When Ni3GaC [No. 166] is calculated with DFT-PBEsol, the D(E) averaged from about 0.4 eV below to about 0.4 eV above E_F is 0.512 states/eV per atom.
We ran DFT (r2SCAN) on neutral H(i) in Rh2Ga2Ge [No. 164] (30-atom simulation cell) and found that its D(E) averaged from about 0.4 eV below to about 0.4 eV above E_F is 0.409 states/eV per atom.
We ran OFR2 on neutral H(i) in Pd4Ge [No. 65] (30-atom simulation cell) and found that its D(E) averaged from about 0.4 eV below to about 0.4 eV above E_F is 0.461 states/eV per atom.
When neutral Hf(i) in Hf3GaN [No. 63] (30-atom simulation cell) is calculated with hybrid DFT (HSE06), the D(E) averaged from about 0.4 eV below to about 0.4 eV above E_F is 0.373 states/eV per atom.
We ran DFT (r2SCAN) on Sn2SbTe4 [Fdd2] and found that its D(E) averaged from about 0.4 eV below to about 0.4 eV above E_F is 0.365 states/eV per atom.
When Sc(Co) in PdCoO2 delafossite (1 in every 7 substituted) is calculated with r²SCAN+rVV10, the D(E) averaged from about 0.4 eV below to about 0.4 eV above E_F is 0.184 states/eV per atom.
When Sr3Pt7Au2 [C2/m] is calculated with r²SCAN+SOC, the D(E) averaged from about 0.4 eV below to about 0.4 eV above E_F is 0.503 states/eV per atom.
We ran DFT (LDA) on a neutral Sc vacancy (site 2 of 2) in Sc4CuC2Sb [P-6m2] (32-atom cell) and found that its D(E) averaged from about 0.4 eV below to about 0.4 eV above E_F is 0.392 states/eV per atom.
When neutral v(Ga) (14-fold site) in RuRh2Ga3 [No. 123] (24-atom simulation cell) is calculated with hybrid DFT (HSE06), the D(E) averaged from about 0.4 eV below to about 0.4 eV above E_F is 0.326 states/eV per atom.
When neutral v(Ir) in Ba2IrAgC [No. 123] (30-atom simulation cell) is calculated with DFT (LDA), the D(E) averaged from about 0.4 eV below to about 0.4 eV above E_F is 0.511 states/eV per atom.
We ran DFT (r2SCAN) on Co(Zn) in tetragonal ZnV2O4 (1 in every 4 substituted) (remark: not the ground state) and found that its D(E) averaged from about 0.4 eV below to about 0.4 eV above E_F is 0.468 states/eV per atom, its spin polarisation in the vicinity of the Fermi level is 99.55 %, its total magnetization of the cell is 19 Bohr magnetons and its highest spin magnetic moment among all atomic sites is 2.543 Bohr magnetons.
We ran WC on Co2AuTe4 [No. 141] and found that its D(E) averaged from about 0.4 eV below to about 0.4 eV above E_F is 0.491 states/eV per atom.